Calculations on a (11-20)-oriented surface of InGaAlAs3 (No. 156) (6.2 Å thick film) with DFT (PBE) yield an IP of 5.11 eV.
With DFT-LDA, we obtain for a freestanding sheet of WMoTe4 (No. 51) (2-layer slab) an IP of 5.02 eV.
With DFT-LDA, we obtain for a freestanding sheet of MoSSe (No. 186) (thickness 1 layer) (remark: doubtful) an IP of 6.25 eV.
Calculations on a (110)-oriented surface of Na3Li3Cl4I2 (No. 10) (10.4 Å thick film) with DFT (PBE) yield an IP of 5.73 eV.